Simulation summary

1. Mn substituting for Si at the (011) twin boundary in C54 TiSi2, substituting for Si 2.0 Å from the boundary plane, one solute atom per 1.13 nm², with a the shortest axis and c the longest: r2SCAN (remark: not checked against measurements) solute binding energy relative to a substitutional site in bulk TiSi2, negative if bound -0.17 eV